{"compound": "monoclinic ZrO2", "system": "Rh_Zr, net spin moment: 1 μB for charge -4, 0 μB for charge -5, metastable defect configuration for charge -4", "method": "DFT-HSE06", "remark": "one charge is never the lowest (negative U); it has rearranged away from the named sites; such values missed their lab check", "relaxation energy (charge -4, from the geometry of charge -5) [eV]": 1.01, "relaxation energy (charge -5, from the geometry of charge -4) [eV]": 1.75}